DFT results

HSE06 predicts that ZnGaON (No. 29) has a calculated energy gap of 2.65 eV.
DD-RSH-CAM predicts that MgCrO4 (Cmcm) has a calculated energy gap of 5.64 eV.
Measurements on AlN (P63mc) find a band gap of 6.0 eV (hexagonal). r2SCAN predicts that wurtzite AlN (P63mc) has a calculated energy gap of 4.88 eV.
r2SCAN predicts that ScNb₂O₆ (No. 14) has a calculated energy gap of 0.78 eV.